First-principles data

We ran HISS on O vacancy near the amorphous Al2O3/amorphous InGa3Zn2O8 interface (0.7 Å into the amorphous Al2O3 from interface 1) (remark: one site in one model; a metastable level in HSE06; the same calculation in HSE06 missed its lab check) and found that its (+1/0) charge transition level above the VBM of amorphous InGa3Zn2O8 is 3.44 eV.
When V_O + N near the interface of a-HfO2 on a-InGa3Zn2O8 (0.1 Å into the amorphous HfO2 from interface 2) is calculated with DFT-HSE06 (remark: one site in one model; a metastable level; the glass itself may hold the carrier; the defect moves or rebonds away from this site; includes a wider rearrangement of the stack; this method missed its lab check), the (+3/+2) charge transition level above the VBM of amorphous InGa3Zn2O8 is 1.98 eV.